Simulation summary

formula	space group	theory	result
LiBa₃Pu₂O₉	Cm	r²SCAN	shortest Pu–O bond length 1.98 Å; shortest Li–O bond length 2.10 Å; shortest Ba–O bond length 2.80 Å
MgPtZn	P-6m2	r²SCAN	shortest Pt–Zn bond length 2.51 Å; nearest-neighbour spacing d(Mg–Mg) 2.89 Å
cubic Laves phase PrFe₂	-	r²SCAN	nearest-neighbour spacing d(Fe–Fe) 2.67 Å; shortest Pr–Fe bond length 3.13 Å
SiO2	Imma	r²SCAN	shortest Si–O bond length 1.59 Å
Re₂OCl₈	C2/m	r2SCAN+rVV10	shortest Re–O bond length 1.82 Å; shortest Re–Cl bond length 2.24 Å
Y5Ru2In	I4/mcm	r²SCAN	shortest Y–Ru bond length 2.83 Å; shortest Y–In bond length 3.31 Å
MgHfAu2	Fm-3m	r²SCAN	shortest Hf–Au bond length 2.88 Å; shortest Mg–Au bond length 2.88 Å
CeIn₃S₆	P2₁/m	r²SCAN	shortest In–S bond length 2.54 Å; shortest Ce–S bond length 2.84 Å
Mg₂TaN₃	Cmc2₁	r²SCAN	shortest Ta–N bond length 1.90 Å; shortest Mg–N bond length 2.08 Å
Nb₂MoCr	P4/mmm	r²SCAN	shortest Nb–Cr bond length 2.73 Å; shortest Nb–Mo bond length 2.76 Å
BaCa2MgNi	P4/mmm	r²SCAN	shortest Mg–Ni bond length 2.67 Å; shortest Ca–Ni bond length 2.76 Å; shortest Ba–Ca bond length 3.84 Å
Ca₃LaAs₃	P2₁3	r2SCAN+rVV10	shortest Ca–As bond length 2.94 Å; shortest La–As bond length 2.97 Å
SrRuOsO₆	P312	r²SCAN	shortest Os–O bond length 1.94 Å; shortest Ru–O bond length 1.96 Å; shortest Sr–O bond length 2.53 Å
MnTaO₄	C2/m	r2SCAN+U	shortest Ta–O bond length 1.83 Å; shortest Mn–O bond length 1.84 Å
Y₃Ag₅Al₆	Immm	r²SCAN	shortest Ag–Al bond length 2.59 Å; shortest Y–Ag bond length 3.11 Å; shortest Y–Al bond length 3.18 Å
CsPb₃Br₇	C2/m	r2SCAN+rVV10	shortest Pb–Br bond length 2.99 Å; shortest Cs–Br bond length 3.49 Å